First-principles data

With HSE06 on r2SCAN geometries, we obtain for an In atom (bonded to 5 O; 3.31 Å from the defect) at interstitial H (charge +1; as a hydroxyl; nearest metals Ga at 2.5 Å, In at 2.7 Å, In at 2.8 Å, Ga at 3.1 Å and In at 3.1 Å) in amorphous InGaZnO4 (remark: such values missed their lab check, which had only other elements; a learned potential made the glass) a QCC C_Q for In-115 of 119 MHz.